Q: What does r²SCAN give for Ba3Ga10GeO20 (C2/m, monoclinic)?
A: The E_above_hull is 0.0 meV atom⁻¹, the cohesion energy is 5.12 eV/atom and the density is 5.51 g/cm³.

Q: What does r²SCAN give for Mg2Ir6B (Fm-3m, cubic)?
A: The shortest Ir–B bond length is 2.07 Å and the shortest Mg–Ir bond length is 2.81 Å.